First-principles data

BaY2S3 in P-3m1, Br substituting for S (next to 3 Ba and 3 Y), 8.33% Br / hybrid DFT (HSE06) / electronic density of states near the Fermi level (within about 0.4 eV): 0.323 states/eV per atom
Sr$_{2}$PdZn$_{3}$Ga$_{4}$ in C222 / hybrid DFT (HSE06) / electronic density of states near the Fermi level (within about 0.4 eV): 0.343 states/eV per atom
Mg$_{2}$Zr$_{3}$Pd$_{3}$ in P6$_{3}$/mcm, neutral Mg$_{\mathrm{Zr}}$, 32-atom cell / DFT (PBEsol) / electronic density of states near the Fermi level (within about 0.4 eV): 0.761 states/eV per atom
La8Ir3 in R-3 / mTASK / electronic density of states near the Fermi level (within about 0.4 eV): 0.819 states/eV per atom
VFe5S8 in Pm / DFT (r2SCAN) / electronic density of states near the Fermi level (within about 0.4 eV): 0.657 states/eV per atom
Pt5AlSn in P4/mmm, neutral Pt interstitial, 28-atom cell / vdW-DF-cx / electronic density of states near the Fermi level (within about 0.4 eV): 0.453 states/eV per atom
Ru$_{5}$CuAl$_{6}$ in C2/m, Pb$_{\mathrm{Al}}$ (next to 6 Al, 2 Cu and 6 Ru), 1 in 12 / HSEsol / electronic density of states near the Fermi level (within about 0.4 eV): 0.262 states/eV per atom
VWPd4 in P4/mmm / OFR2 / electronic density of states near the Fermi level (within about 0.4 eV): 0.861 states/eV per atom
Mg$_{5}$Pt$_{6}$Al in Immm, Ni$_{\mathrm{Pt}}$ (13-fold site), 1 in 12 / rev-vdW-DF2 / electronic density of states near the Fermi level (within about 0.4 eV): 0.248 states/eV per atom
LaIr$_{2}$B$_{2}$N in I4/mmm, Rh$_{\mathrm{Ir}}$, 1 in 10 / rev-vdW-DF2 / electronic density of states near the Fermi level (within about 0.4 eV): 0.187 states/eV per atom
Sr$_{2}$Zn$_{4}$AlGe$_{3}$ in P$\bar{4}$m2, neutral V$_{\mathrm{Sr}}$, 30-atom cell / DFT (PBEsol) / electronic density of states near the Fermi level (within about 0.4 eV): 0.263 states/eV per atom
HfZrMoZn in F$\bar{4}$3m, neutral H$_{\mathrm{i}}$, 32-atom cell / DFT (r2SCAN) / electronic density of states near the Fermi level (within about 0.4 eV): 0.706 states/eV per atom
Ge5S6 in C2/m / hybrid DFT (HSE06) / electronic density of states near the Fermi level (within about 0.4 eV): 0.272 states/eV per atom
Y3O in P6322, neutral C interstitial, 24-atom cell / MS-B86bl / electronic density of states near the Fermi level (within about 0.4 eV): 1.044 states/eV per atom
ScHfN2 in P63/mmc / AM05 / electronic density of states near the Fermi level (within about 0.4 eV): 0.273 states/eV per atom
TaS2 in R-3m / rVV10 / electronic density of states near the Fermi level (within about 0.4 eV): 0.483 states/eV per atom